- intermetallic FeIr3 (Pm-3m), (111)-oriented surface, 8.7 Å thin film: PBEsol (remark: doubtful) average nearest-neighbor distance 2.569 Å, slab thickness d between the centres of the outermost atoms 6.413 Å, minimum interatomic distance 2.553 Å
- perovskite BaZrS3 (Pnma), (001) surface, 7.0 Å film: PBE average nearest-neighbor distance 2.572 Å, slab thickness d between the centres of the outermost atoms 6.283 Å, minimum interatomic distance 2.349 Å
- zinc-blende gallium antimonide, (110)-oriented surface, 4.4 Å thin film: PBE average nearest-neighbor distance 2.642 Å, slab thickness d between the centres of the outermost atoms 2.779 Å, minimum interatomic distance 2.642 Å
- intermetallic TiTaAl2 (Pmmm), (110)-oriented surface, 6.9 Å thin film: PBEsol average nearest-neighbor distance 2.735 Å, slab thickness d between the centres of the outermost atoms 4.841 Å, minimum interatomic distance 2.672 Å